Calculated properties

* ZnIn2S4 (space group I-4): the study of doping limits (r2SCAN, against HSE06's band edges) CBM energy minus n-type Fermi-level pinning energy 0.12 eV, E$_F$ − E$_V$ at the p-type doping limit 1.25 eV
* NiTe (space group R-3m): optB86b-vdW calculated VBM–CBM gap 0.0 eV
* Al$_3$O$_3$N (space group R-3m): DFT (r2SCAN) rigidity modulus 150 GPa, Young's modulus 370 GPa; vs observed: Al3O3N (spinel, Fd-3m): Young's modulus = 330 GPa (298 K)
* K2SrTh2Mo6O24 (space group P-1), Ta on Mo's site: the study of a defect (r2SCAN, against HSE06's band edges) E$_{form}$ (mid-gap Fermi level, growth conditions favoring the defect) 1.50 eV
* Ag$_{16}$In$_{15}$OsTe$_{24}$Se$_8$ (space group P1): r2SCAN+rVV10 ρ$_{calc}$ 6.03 g/cc, formation energy with respect to competing phases 50 meV atom⁻¹, E$_{coh}$ per atom 3.13 eV atom⁻¹
* Ti$_4$Nb$_3$Al$_9$ (space group P4/mmm): DFT (r2SCAN) atomic volume 16 Å³/atom
* inverse perovskite Ti$_3$InC, (211) face: DFT (r2SCAN) surface energy per unit area 2.5 J m⁻²
* YTaGe (space group P4/nmm): DFT-PBEsol rigidity modulus 48 GPa, Young's modulus 125 GPa
* ZrSi2-type LuGe$_2$: DFT (r2SCAN) heat of formation -0.6 eV atom⁻¹
* MgCdTe$_2$ (space group P-4m2): r2SCAN, without spin-orbit coupling, averaged at 300 K, over all directions ⟨m$_h$*⟩ 0.79 m₀
* Sc$_3$MoN$_4$ (space group I-43m), ion: Cu, by: interstitial, directions: 1: r2SCAN (on a learned potential's structures, which DFT didn't relax again where its forces were small, with any size correction from that potential's own relaxations) interstitial Cu migration barrier along the lowest-energy path 1.282 eV
* Ga8Ge3SbBr32 (space group C2/m): rev-vdW-DF2 (remark: the magnetic order is undecided) largest atom-resolved magnetic moment 0.37 Bohr magnetons, net magnetization 0.01 T